When a (010) slab of Sb6Y5Zr (space group #12) (12.8 Å thick film) is calculated with rev-vdW-DF2, the work function is 3.8 eV.

We ran LDA on a (101) slab of Al3Nb5 (thickness ≈ 11 Å, Ta substituted for the outermost Nb) and found that its work function is 4.3 eV.

We ran SOGGA on a (100) slab of Ag6La5Sr (space group #65) (8.0 Å thick film) and found that its work function is 2.9 eV.

When a (100) slab of BaScSn (space group #129) (5.0 Å thick film) is calculated with PBEsol, the work function is 2.6 eV.

We ran PBEsol on the (110) surface of Sc5Ag4Al (space group P4/mmm) (9.6 Å film) and found that its work function is 3.7 eV.

When the (001) surface of ScPtAl (space group Pnma) (3.8 Å film) is calculated with r2SCAN, the work function is 3.1 eV.

When the (110) surface of Hf3Zr2C2N3 (space group I4mm) (4.6 Å film) is calculated with r2SCAN (remark: doubtful: the k-mesh, or the interpolation on it, may be too coarse), the work function is 2.6 eV.

When a (001) slab of IrK2O4 (space group #12) (11.6 Å thick film) is calculated with r2SCAN, the work function is 3.2 eV.